DFT results

Sr3ZnPtO6 (R-3c, #167) | DFT (r2SCAN) | density: 6.87 g/cm³ | energy above competing phases: -29 meV/atom | cohesive energy: 4.94 eV/atom
CaFe2O4 (I-4) | r²SCAN+U | density: 3.36 g/cm³; vs measured: CaFe2O4 (Pnma): density 4.68 g/cm³
BiSbTe2Se (R3m, #160) | r²SCAN+D4 | density: 6.83 g/cm³ | energy above competing phases: 1 meV/atom
LiVMoO6 (Ama2) | DFT-PBE | density: 1.50 g/cm³ | energy above competing phases: 17 meV/atom | cohesive energy: 5.74 eV/atom
orthorhombic cesium lead bromide (Pnma, #62) | DFT (r2SCAN) | density: 5.00 g/cm³ | energy above competing phases: -9 meV/atom | cohesive energy: 3.00 eV/atom; vs measured: density 4.86 g/cm³ (orthorhombic)
TlScZrS6 (C2/m, #12) | DFT (r2SCAN) | density: 4.40 g/cm³ | energy above competing phases: 31 meV/atom | cohesive energy: 4.59 eV/atom
TlAlTe2 (I4/mcm, #140) | DFT (r2SCAN) | density: 6.31 g/cm³ | energy above competing phases: -84 meV/atom | cohesive energy: 3.12 eV/atom
C14 MoBe2 | DFT (r2SCAN) | density: 6.09 g/cm³ | cohesive energy: 4.74 eV/atom | states at Fermi level: 0.32 per eV per atom; vs measured: density 6.058 g/cm³ (X-ray density)
Mg2ZrI6 (P-3m1, #164) | r²SCAN+rVV10 | density: 4.90 g/cm³ | energy above competing phases: 74 meV/atom | cohesive energy: 3.13 eV/atom
CaIn2 (P63/mmc, #194) | DFT (r2SCAN) | density: 5.52 g/cm³ | energy above competing phases: -119 meV/atom | cohesive energy: 2.89 eV/atom | states at Fermi level: 0.12 per eV per atom
Sr2Rh3Pd (R-3m, #166) | DFT-PBEsol | density: 8.75 g/cm³ | states at Fermi level: 1.03 per eV per atom
silver chromate (I-42d, #122) | r²SCAN+U | density: 5.53 g/cm³ | energy above competing phases: 14 meV/atom; vs measured: Ag2CrO4 (Pnma): density 5.63 g/cm³ (298 K)